Computed values

Within r2SCAN meta-GGA, Hf₂ZrAs (Cmcm) is found to have an As 4p orbital occupancy per atom of 3.7 and a mean energy of the filled arsenic 4p states measured from the Fermi level of -4.22 eV.
Within r2SCAN+rVV10, BaSr₂Sb₂ (P3̄m1) is found to have a bulk modulus of 27 GPa.
Ba₂MgZn₂ (C2/c) was studied in r2SCAN meta-GGA, where its ρλ along the worst axis equals 29.6 ×10⁻¹⁶ Ω m².
TbAg₃(CN)₆·3H₂O (P6₃/mcm) was studied in r2SCAN+rVV10, where its nearest-neighbour O–H distance equals 0.97 Å, its nearest-neighbour C–N distance equals 1.16 Å, its nearest-neighbour Ag–C distance equals 2.04 Å and its nearest-neighbour Tb–O distance equals 2.36 Å.